Fe2Ni (P-3m1, no. 164)
functional: r²SCAN
net spin moment: 2.13 μB per atom

In2Ta4O11 (R-3c, no. 167)
functional: r²SCAN
formation energy per atom: -2.69 eV/atom